We ran GGA-PBEsol on PdPt2Co3O6 in C2/m, #12 and found that its average nearest-neighbor distance around Pd (CN = 2) is 1.996 Å and its average nearest-neighbor distance around Pt (CN = 2) is 1.983 Å.